Simulation summary

1. Pmnb Li2MnSiO4: r²SCAN+U shifted to the HSE06 gap RI (long-wavelength limit) 1.67, ion-clamped dielectric constant 2.79, index of refraction n for 589 nm light 1.69, optical birefringence (λ → ∞) 0.017, birefringence value (Δn) at λ = 589 nm 0.018, constringence 54
2. CaPtGeO6 (space group P-31c): r²SCAN shifted to the HSE06 gap RI (long-wavelength limit) 3.73, ion-clamped dielectric constant 13.9, index of refraction n for 589 nm light 1.42, optical birefringence (λ → ∞) 1.381, birefringence value (Δn) at λ = 589 nm 0.717, direct absorption onset at α = 1 μm⁻¹ 0.77 eV
3. HgPoI (space group C2/m): r²SCAN shifted to the HSE06 gap + SOC RI (long-wavelength limit) 3.44, ion-clamped dielectric constant 11.9, index of refraction n for 589 nm light 3.41, optical birefringence (λ → ∞) 1.086, birefringence value (Δn) at λ = 589 nm 1.692, direct absorption onset at α = 1 μm⁻¹ 0.87 eV
4. Ag2NpI6 (space group R3): r²SCAN+rVV10 shifted to the HSE06 gap RI (long-wavelength limit) 2.41, ion-clamped dielectric constant 5.81, index of refraction n for 589 nm light 2.31, optical birefringence (λ → ∞) 0.026, birefringence value (Δn) at λ = 589 nm 0.189, direct absorption onset at α = 1 μm⁻¹ 1.64 eV